Simulation summary

Mg₂GaVP₄ [I4̄], +2% biaxial strain in the (100) plane / GGA-PBEsol / elastic strain energy: 3.168 meV per atom / average in-plane stress (tensile positive): 1.201 GPa
La₂NiLiSb₄ [P4̄m2], +2% biaxial strain in the (100) plane, other dimensions held / MACE-MPA-0 (machine-learned potential) / elastic strain energy: 8.319 meV per atom / average in-plane stress (tensile positive): 2.521 GPa
thiospinel CuTi₂S₄, -2% biaxial strain in the (001) plane / MACE-MPA-0 (machine-learned potential) / elastic strain energy: 5.045 meV per atom / average in-plane stress (tensile positive): -2.374 GPa
TaNbO5 [Pmm2], -2% biaxial strain in the (100) plane / GGA-PBE / elastic strain energy: 11.85 meV per atom / average in-plane stress (tensile positive): -6.797 GPa
VCrB₇C [Pm], +0.75% biaxial strain in the (001) plane / MACE-MPA-0 (machine-learned potential) / elastic strain energy: 1.485 meV per atom / average in-plane stress (tensile positive): 4.128 GPa
lithium indate [I4₁/amd], +2% uniaxial strain along [001] / r2SCAN meta-GGA / elastic strain energy: 0.805 meV per atom / uniaxial stress σ (positive in tension): 1.148 GPa
vaterite calcium carbonate (Ama2 model), +2% biaxial strain in the (001) plane / GGA-PBE / elastic strain energy: 2.528 meV per atom / average in-plane stress (tensile positive): 1.690 GPa
bismuth oxyselenide [I4/mmm], -1.5% uniaxial strain along [001] / GGA-PBEsol / elastic strain energy: 1.401 meV per atom / uniaxial stress σ (positive in tension): -1.614 GPa
TaVSi4 [P2], -1% biaxial strain in the (100) plane / DFT-LDA (remark: doubtful) / elastic strain energy: 4.099 meV per atom
Cu2ZnSnSe4 [I-42m], +1.5% biaxial strain in the (100) plane, other dimensions held / PET-OMat-S+D3(BJ) (machine-learned potential) / elastic strain energy: 4.196 meV per atom / average in-plane stress (tensile positive): 1.902 GPa
ScTaO4 [Cmc21], +1% biaxial strain in the (001) plane / SevenNet-l3i5 (machine-learned potential) / elastic strain energy: 2.416 meV per atom / average in-plane stress (tensile positive): 2.946 GPa
CdZnS2 [P3m1], +1% uniaxial strain along [0001] / PET-OMAD-S (machine-learned potential) / elastic strain energy: 0.644 meV per atom / uniaxial stress σ (positive in tension): 0.956 GPa